r2SCAN meta-GGA predicts that Al in place of Si at the coincident-lattice interface between the Si-terminated (111) face of CoSi2 and the N-terminated (000-1) face of wurtzite AlN (most favorable segregation site, 1 solute per 1.10 nm², supercell with 9:13 surface cells, rotation angle 13.9°, in-plane strains in AlN of 0.7% and 0.7%) (remark: an idealized interface, with no sites tried inside the AlN) has a r_min(Al–N) measured from the solute of 2.09 Å, a r_min(Al–Co) measured from the solute of 2.37 Å, a r_min(Al–Si) measured from the solute of 2.58 Å, a nearest Al neighbour distance from the Al solute of 2.66 Å, a Bader charge of the Al solute of 2.29 e and a Voronoi volume of the Al solute of 11.7 Å³.